First-principles data

| formula | space group | case | theory | m$_e$* [m₀] |
|---|---|---|---|---|
| XeF$_2$ | I4/mmm, tetragonal | +1.5% axial strain in the [001] direction | mBEEF | 1.86 |
| Li$_3$N | P6/mmm, hexagonal | -2.4% (0001) biaxial strain | PBEsol | 0.35 |
| KNbO$_3$ | Amm2, orthorhombic | at 7.5 GPa | PBEsol | 0.41 |
| PbMoO4 | I41/amd | - | LDA | 0.84 |